Calculated properties

- tetragonal gadolinium molybdate in P-421m, no. 113, Cd(i) center: r²SCAN binding energy of one added Cd atom -1.00 eV, volume that one added Cd atom takes up -3.7 Å³, change of the cell's net moment with one Cd atom added 0.00 μB
- monoclinic Ag2 Hg1 S3 Se1 Sn1 in Cm, no. 8: r2SCAN+rVV10 density 5.90 g/cm³, energy above competing phases 31 meV/atom, cohesive energy 3.09 eV/atom